{"compound": "Rb2PtH6", "space_group": "Fm-3m", "system": "Cs substituting for Rb, 1 in 16", "method": "GGA-PBEsol", "energy of substitution [eV]": 0.03}
{"compound": "TiNb2Sn", "space_group": "F-43m", "system": "(110) surface, 9.3 Å film", "method": "r2SCAN meta-GGA", "average distance from each atom to its closest neighbor [Å]": 2.798, "z_max − z_min of the slab's atomic positions [Å]": 7.307, "shortest interatomic contact [Å]": 2.718}
{"compound": "yttrium rhodium phosphide Y2Rh5P2", "space_group": "P4/mmm, tetragonal", "system": "neutral interstitial H atom, supercell of 36 atoms", "method": "DFT-LDA", "electronic density of states near the Fermi level (within about 0.4 eV) [states/eV per atom]": 0.444}
{"compound": "As2 Bi1 Sb1 Se2", "space_group": "C2/m, monoclinic", "method": "r²SCAN+rVV10", "remark": "doubtful: it includes the strain energy of another functional's geometry", "formation energy per atom [eV atom⁻¹]": -0.13}
{"compound": "ordered Ta0.8125Nb0.1875", "space_group": "Amm2, orthorhombic", "system": "neutral Ta vacancy defect (site 3 of 7), tantalum-rich, 32 atoms/cell", "method": "SevenNet-0 (machine-learned potential)", "E_form [eV]": 2.69}
{"compound": "Sr2PdAg", "space_group": "Fm-3m", "system": "(110) surface, 5.3 Å film", "method": "HSE06 hybrid DFT", "remark": "doubtful: it includes the strain energy of another functional's geometry", "surface formation energy [J/m²]": 0.44}
{"compound": "intermetallic MnAuCuAl", "space_group": "F-43m, cubic", "system": "(110) surface, d_slab = 4.3 Å", "method": "GGA-PBEsol", "work function [eV]": 4.61}
{"compound": "Br1 F2 Rb1", "space_group": "R-3m, rhombohedral", "system": "(11-20) surface, d_slab = 4.6 Å", "method": "optB88-vdW", "remark": "doubtful: it includes the strain energy of another functional's geometry", "surface formation energy [J/m²]": 0.22}